Simulation summary

tetragonal ZrSiTe in P4/nmm, electron transport
functional: HSE06+SOC
S (900 K, doping 1e+18 cm⁻³): -9 uV/K
S (900 K, doping 1e+19 cm⁻³): -9 uV/K
S (900 K, doping 1e+20 cm⁻³): -9 uV/K
S (900 K, doping 1e+21 cm⁻³): -6 uV/K